Calculations on a Si atom (bonded to 3 C and Cl) of intact adsorbed SiMe3Cl on surface-fluorinated monoclinic HfO<sub>2</sub>(001) bearing 7.6 bridging fluorine atoms per square nanometer (adsorbate coverage of 0.95 per nm²) with HSE06 ΔSCF on r2SCAN+rVV10 geometries (remark: not checked against measurements; one of several forms of this termination; the surface is metastable, as it has a lower form; at best metastable, as a reacted form is lower) yield a Si 2p3/2 binding energy minus that of Si bonded to 3 C and one Cl in Si(CH3)3Cl gas of 0.27 eV.